Calculated properties

compound  space group  theory  result
SnIr3La2  R-3m  DFT-r2SCAN  density of states at the Fermi level 0.68 per eV per atom
Sn2BaS4  Pnma  r2SCAN+rVV10 shifted to the HSE06 gap  static refractive index n(0) 2.40; clamped-ion dielectric permittivity ε(∞) 5.76; refractive index at 589 nm 2.65; optical birefringence (λ → ∞) 0.100; birefringence at a wavelength of 589 nm 0.136; photon energy hν at the 1 per micron onset of direct absorption 2.25 eV